Simulation summary

GGA-PBEsol gives CoIrNiPtCu₆ [P1] (superlattice, 2/2 stacking) a mean bond length at the Ir site for 12-fold coordination of 2.575 Å.

r²SCAN gives VPdIr4 [C2/m] a mean bond length at the Ir site for 12-fold coordination of 2.709 Å.

GGA-PBEsol gives IrRhCo₈ [P2/m] (superlattice, 1/1 stacking) a mean bond length at the Ir site for 12-fold coordination of 2.540 Å and a mean bond length at the Rh site for 12-fold coordination of 2.538 Å.